First-principles data

Formula	Space group	System	Functional	Remark	Result
ordered Mg<sub>0.25</sub>Zn<sub>0.75</sub>S<sub>0.25</sub>Se<sub>0.75</sub>(11-20) surface	No. 156	6.0 Å film	DFT (PBEsol)	-	computed band gap 2.5 eV
Sc<sub>8</sub>Ir<sub>2</sub>CuAu<sub>3</sub>In<sub>2</sub>	No. 6	-	HISS+SOC	-	computed band gap 0.0 eV
scandium nickel silicide (Sc<sub>2</sub>Ni<sub>6</sub>Si)	-	(100) film, about 8 Å thick (on the ordered crystal's own axes), with Pt for the outermost Ni	DFT (PBEsol)	-	work function 4.6 eV
intermetallic LaIr<sub>2</sub>Al<sub>2</sub>	-	(100) film, about 8 Å thick (on the ordered crystal's own axes), with In for the outermost Al	r2SCAN meta-GGA	-	density of states within about 0.2 eV of the Fermi level 0.434 states/eV per atom
calcium zirconium fluoride (CaZrF<sub>6</sub>)	No. 67	neutral calcium-site vacancy, 32-atom cell	r2SCAN meta-GGA	-	net spin moment of the cell 2 μB; largest spin moment on one atom 0.473 μB
NiPtCu12	P-1	-	MACE-MPA-0 (machine-learned potential)	-	bulk modulus 143 GPa
ordered PbS<sub>0.5</sub>Se<sub>0.125</sub>Te<sub>0.375</sub>	No. 2	neutral lead-site vacancy (site 3 of 4), 32-atom cell, from the pure elements	AM05	doubtful: it includes the strain energy of another functional's geometry	formation energy 2.3 eV
calcium copper oxide (CaCu<sub>7</sub>O<sub>12</sub>)	No. 204	neutral carbon at an interstitial site, 40-atom cell	SOGGA	-	density of states within about 0.4 eV of the Fermi level 0.440 states/eV per atom
intermetallic CrRhPt<sub>14</sub>	No. 123	neutral platinum-site vacancy (site 2 of 5), 32-atom cell	r2SCAN meta-GGA	doubtful	density of states within about 0.4 eV of the Fermi level 1.256 states/eV per atom; spin polarisation near the Fermi level 16.61 %; net spin moment of the cell 1.675 μB; largest spin moment on one atom 3.226 μB
intermetallic TiCu<sub>2</sub>Ga	No. 225	zinc incorporated on the copper sublattice, 1 in 16	r2SCAN meta-GGA	-	lattice constant a 5.976 Å; mean distance from the doped site to its 8 nearest neighbours 2.625 Å; change in volume per atom 0.659 %
HfTi2In	P4/mmm	-	r2SCAN meta-GGA	-	volume 19 Å³ per atom
Nb4GaC2P	P-6m2	(11-20) surface, 8.0 Å film	r2SCAN meta-GGA	-	mean distance to the nearest neighbour 2.250 Å; distance between the film's outermost nuclei 7.047 Å; shortest distance between two atoms 2.064 Å
InSbSe	No. 6	sheet, 1 layer	rVV10	doubtful	electron affinity 4.1 eV
barium silver gold antimonide (Ba<sub>2</sub>AgAu<sub>4</sub>Sb<sub>3</sub>)	No. 21	magnesium incorporated on the gold sublattice (site 3 of 3), 1 in 12	r2SCAN meta-GGA	-	density of states within about 0.4 eV of the Fermi level 0.301 states/eV per atom
La4Ag2As4SO	Cm	-	PBEsol+D3(BJ)	doubtful: it includes the strain energy of another functional's geometry	formation energy -1.4 eV per atom
titanium gallium fluoride (TiGaF<sub>6</sub>)	No. 148	neutral gallium-site vacancy, 32-atom cell	r2SCAN meta-GGA	-	net spin moment of the cell 0.999 μB; largest spin moment on one atom 0.701 μB